Computed values

Task: estimate the r²SCAN result for Rb2Cu(H2P2O7)2·2H2O (P-1).
Answer: modulus of rigidity (G) 11.0 GPa, elastic modulus (E) 27.8 GPa, lateral contraction ratio ν 0.26, crystal density 2.73 g cm⁻³, bulk modulus under hydrostatic loading 17.0 GPa and elastic anisotropy (universal index) 2.5

Q: What does r²SCAN give for Cu1 Sr1 (Pnma)?
A: The mean Sr Bader volume is 23.9 Å3 and the mean Cu Bader volume is 32.6 Å3.